{"compound": "Pd25Ge9", "space_group": "No. 147", "system": "H_{i} defect", "method": "DFT (r2SCAN)", "binding energy Eb of one inserted H atom [eV]": -0.31, "relaxation volume Ω_rel of an interstitial hydrogen atom [Å³]": 3.2, "net cell magnetic moment change ΔM for one added H atom [μB]": 0.00}
{"compound": "V24Sc6C25", "space_group": "No. 8", "system": "H_{i} defect", "method": "DFT (r2SCAN)", "binding energy Eb of one inserted H atom [eV]": 0.46, "relaxation volume Ω_rel of an interstitial hydrogen atom [Å³]": 0.3, "net cell magnetic moment change ΔM for one added H atom [μB]": 0.00}
{"compound": "ZnNiSb", "space_group": "No. 216", "system": "H_{i} defect", "method": "DFT (r2SCAN)", "binding energy Eb of one inserted H atom [eV]": -0.78, "relaxation volume Ω_rel of an interstitial hydrogen atom [Å³]": 5.7, "net cell magnetic moment change ΔM for one added H atom [μB]": 0.00}
{"compound": "BaGd2O4", "space_group": "Pnma", "system": "interstitial H", "method": "DFT (r2SCAN)", "remark": "may include the filling of a band", "binding energy Eb of one inserted H atom [eV]": -2.09}
{"compound": "Ta10Mg21N30", "space_group": "No. 1", "system": "H_{i} defect", "method": "DFT (r2SCAN)", "remark": "may include the filling of a band", "binding energy Eb of one inserted H atom [eV]": 1.20}
{"compound": "Ta2MgN3", "space_group": "No. 193", "system": "H_{i} defect", "method": "DFT (r2SCAN)", "binding energy Eb of one inserted H atom [eV]": -1.43, "relaxation volume Ω_rel of an interstitial hydrogen atom [Å³]": 3.0, "net cell magnetic moment change ΔM for one added H atom [μB]": 0.00}
{"compound": "TiHf2MgN4", "space_group": "No. 123", "system": "H_{i} defect", "method": "DFT (r2SCAN)", "binding energy Eb of one inserted H atom [eV]": -1.80, "relaxation volume Ω_rel of an interstitial hydrogen atom [Å³]": 4.5, "net cell magnetic moment change ΔM for one added H atom [μB]": 0.52}
{"compound": "Ga7Au4Ca3", "space_group": "No. 71", "system": "H_{i} defect", "method": "DFT (r2SCAN)", "binding energy Eb of one inserted H atom [eV]": -0.31, "relaxation volume Ω_rel of an interstitial hydrogen atom [Å³]": 6.2, "net cell magnetic moment change ΔM for one added H atom [μB]": 0.00}